DFT results

| Formula | Space group | System | Method | N-site substitutional solution enthalpy of As [eV] | Solution energy of As on the N site at saturation [eV] | Change in supercell volume on replacing one nitrogen atom with arsenic [Å^3] |
|---|---|---|---|---|---|---|
| hexagonal Mg1 N3 Ta2 | #193 | dilute As impurity | r2SCAN | 3.63 | 4.80 | 14.8 |